- baddeleyite-type HfO2, Mo_Hf, spin state with total moment 0 μB for defect charge +2 and 1 μB for defect charge +1: DFT-r2SCAN (remark: the host also self-traps holes; such energies were too low in their lab check) photon energy of vertical emission on hole capture at charge +1, if radiative 0.63 eV, vertical excitation energy from the VBM to the defect level, initial charge state +2 2.29 eV
- the reaction CH3NC(CH3)O* → CH3C(O)NCH2* + H* on Ir(111): harmonic transition-state theory on RPBE//rev-vdW-DF2 log10 k_fwd (s⁻¹) at 200 °C 2.8, log10 k_fwd (s⁻¹) at 300 °C 4.4, log10 k_fwd (s⁻¹) at 400 °C 5.6, base-10 logarithm of the per-site reverse rate constant in s⁻¹ at 300 °C and unit coverages 5.7
- gaseous RuHCl2⁺, triplet, cation of: dichlorohydridoruthenium: ωB97X-D3(BJ) d(Ru–H) 1.535 Å, centre-to-ligand Ru–Cl distance 2.093 Å, angle between two Ru–Cl bonds 114 degrees, Cl–Ru–H angle 91 degrees
- a free-standing (001) film of 4 cation layers cut from monoclinic (P21/c) ZrO2, with 2 H2O taken up on each face per 27 Å² cell: r2SCAN+rVV10 (remark: not checked against measurements) deviation of the cation interplanar spacing d_1,2 from its bulk value (planes indexed from the surface, averaged over the two film surfaces) 1.2 %, deviation of the cation interplanar spacing d_2,3 from its bulk value (planes indexed from the surface, averaged over the two film surfaces) 0.3 %
- bare Cu(111) surface relative to amorphous SiO2 with 4.1 OH nm⁻², initial uptake of (cyclopentadienyl)tris(dimethylamido)hafnium after the inhibitor hexafluoroacetylacetone (enol) (100 Pa; a full layer wherever it stays), at 10 Pa precursor: transition-state theory on r2SCAN+rVV10 (no better than guessing on published processes) (remark: this method missed its lab check on sticking probabilities; first steps on ideal surfaces, not a film's selectivity; one patch of a glass that a learned potential made; the slab has a lower form; this approach missed its lab check on selectivity; uptake on Cu(111) is rough) log10 of the relative uptake rate on Cu(111) versus SiO2 at 150 °C -12.9, log10 of the relative uptake rate on Cu(111) versus SiO2 at 250 °C -11.7, log10 of the relative uptake rate on Cu(111) versus SiO2 at 350 °C -10.8
- lone aluminum atom on a free-standing one-layer 1H-MoS2 membrane with one vacant S column (two S atoms missing), saddle-point geometry for through-sheet diffusion: r2SCAN+rVV10 energy cost of deforming the sheet 4.36 eV
- Ir4Ba3Ge16 in I4/mmm, structure optimized with r2SCAN: LAK + Boltzmann transport with a constant mean free path (remark: the same calculation in r2SCAN missed its lab check; a component's sign depends on the scattering that is assumed) ordinary RH (B ∥ a, B → 0, 295 K) 1.71 ×10⁻¹⁰ m³/C, low-field ordinary Hall coeff. (295 K, B ∥ c, n-type negative) -3.52 ×10⁻¹⁰ m³/C, orientation-averaged normal Hall coefficient at 295 K (low field, negative for n-type conduction) -0.032 ×10⁻¹⁰ m³/C
- wurtzite GaN with Be on 12.5% of the cation sites and Si on 12.5% of the cation sites, stress-free, one quasi-random Ga36Be6Si6N48 cell: DFT-PBEsol (remark: not checked against measurements) static dielectric constant perpendicular to c at fixed strain 10.29, static dielectric tensor component ε33 at fixed strain 11.66